DFT results

1. ScInAlN$_{3}$ [No. 44], -1.5% uniaxial strain along [001]: DFT (PBE) ΔE vs. the undeformed cell 2.729 meV per atom, σ$_{uniaxial}$ (tensile > 0) -5.183 GPa
2. TiNbCo4Al2 [P-4m2], -1% biaxial strain in the (001) plane: DFT (PBE) ΔE vs. the undeformed cell 2.387 meV per atom, average in-plane stress (tensile positive) -2.837 GPa
3. SnS2 [Fd-3m], +2.25% biaxial strain in the (001) plane, other dimensions held: PET-OMat-S (machine-learned potential) ΔE vs. the undeformed cell 6.232 meV per atom, average in-plane stress (tensile positive) 1.706 GPa
4. Mg$_{4}$S$_{3}$Te [No. 6], +1.5% uniaxial strain along [010]: DFT (PBEsol) ΔE vs. the undeformed cell 0.742 meV per atom, σ$_{uniaxial}$ (tensile > 0) 0.634 GPa
5. AgGaSeS [No. 24], -1% biaxial strain in the (001) plane: PET-MAD-S 1.6 (machine-learned potential) ΔE vs. the undeformed cell 0.787 meV per atom, average in-plane stress (tensile positive) -0.552 GPa
6. tetragonal Hf₂SrBaO₆ [P4/mmm], -0.5% uniaxial strain parallel to [001]: CHGNet 0.3.0+D3(BJ) (machine-learned potential) ΔE vs. the undeformed cell 0.291 meV per atom, σ$_{uniaxial}$ (tensile > 0) -1.302 GPa
7. gallium arsenide, +6.75% shear strain between [110] and [001]: GFN1-xTB (tight binding) ΔE vs. the undeformed cell 12.68 meV per atom, τ 2.530 GPa
8. K$_{3}$Au$_{3}$Sb$_{2}$ [No. 166], +0.75% uniaxial strain along [0001]: PET-OMat-S (machine-learned potential) ΔE vs. the undeformed cell 0.159 meV per atom, σ$_{uniaxial}$ (tensile > 0) 0.213 GPa
9. zinc metastannate [No. 12], +1% uniaxial strain along [010]: PET-OMat-S (machine-learned potential) ΔE vs. the undeformed cell 0.804 meV per atom, σ$_{uniaxial}$ (tensile > 0) 2.026 GPa
10. Mn$_{3}$Fe$_{8}$Co [No. 155], -0.75% uniaxial strain along [1-100]: PET-OMat-S (machine-learned potential) ΔE vs. the undeformed cell 0.649 meV per atom, σ$_{uniaxial}$ (tensile > 0) -2.627 GPa
11. ZrTaNb4N6 [P3m1], +1.5% biaxial strain in the (0001) plane, other dimensions held: PET-MAD-S 1.6 (machine-learned potential) ΔE vs. the undeformed cell 9.576 meV per atom, average in-plane stress (tensile positive) 9.269 GPa
12. BaPbTi$_{2}$O$_{6}$ [No. 25], +1% uniaxial strain along [001]: SevenNet-0 (machine-learned potential) (remark: doubtful: it relaxed to a cell whose proportions differ from the given one's by over 8%) ΔE vs. the undeformed cell 0.034 meV per atom, σ$_{uniaxial}$ (tensile > 0) 0.070 GPa